{"compound": "ZrNiB4", "space_group": "Cmmm, No. 65", "method": "r2SCAN meta-GGA", "room-temperature resistivity [micro-ohm cm]": 26.9}
{"compound": "W3Mo3SnGe", "space_group": "R3", "system": "on the lattice of Nb3Mo3SnGe", "method": "DFT (PBEsol)", "room-temperature resistivity [micro-ohm cm]": 21.6}
{"compound": "YAgAl", "space_group": "P-62m, No. 189", "system": "in the unit cell of YCuAl", "method": "DFT (PBEsol)", "room-temperature resistivity [micro-ohm cm]": 26.1}
{"compound": "Mg2Sc2Rh3", "space_group": "R-3m, No. 166", "method": "DFT (PBEsol)", "room-temperature resistivity [micro-ohm cm]": 11.8}
{"compound": "Pt3Cd", "space_group": "Cmmm, No. 65", "system": "in the unit cell of Pt3In", "method": "DFT (PBEsol)", "room-temperature resistivity [micro-ohm cm]": 10.8}
{"compound": "RhCu2Al4", "space_group": "Cmmm, No. 65", "method": "r2SCAN meta-GGA", "room-temperature resistivity [micro-ohm cm]": 7.9}
{"compound": "Si3C", "space_group": "P63mc, No. 186", "system": "in the unit cell of Ge3C", "method": "DFT (PBEsol)", "remark": "doubtful", "room-temperature resistivity [micro-ohm cm]": 66.2}
{"compound": "TiB", "space_group": "Pnma, No. 62", "method": "DFT (PBEsol)", "room-temperature resistivity [micro-ohm cm]": 15.2, "lab value": "resistivity 40 μΩ cm (293 K)"}